{"compound": "K2HfReO6", "space_group": "R-3m, #166", "method": "r²SCAN+rVV10", "G [GPa]": 38, "E-modulus [GPa]": 102}
{"compound": "YIn6HfO12", "space_group": "R-3, #148", "method": "r2SCAN", "G [GPa]": 54, "E-modulus [GPa]": 145}
{"compound": "AgBi2I7", "space_group": "P-1, #2", "method": "r²SCAN+rVV10", "G [GPa]": 8.3, "E-modulus [GPa]": 20.9}
{"compound": "niobium ditelluride", "space_group": "C2/m, #12", "method": "r2SCAN", "G [GPa]": 22, "E-modulus [GPa]": 55}